Calculated properties

crystal  case  theory  remark  electric quadrupole coupling constant C_Q of the O-17 nucleus [MHz]
low-density non-crystalline InGaZnO4 (mass density 5.53 g/cm³)  O atom (bonded to 1 In, 2 Ga and 1 Zn; 3.29 Å from the defect) at an O vacancy (charge 0; the missing O was bonded to 2 In, 1 Ga and 1 Zn; nearest metals Zn at 1.5 Å, Ga at 1.6 Å, In at 2.3 Å, In at 2.6 Å and Zn at 3.8 Å)  HSE06 on r2SCAN geometries  such values missed their lab check; a learned potential made the glass; the sign means little, as η is near 1  -2.91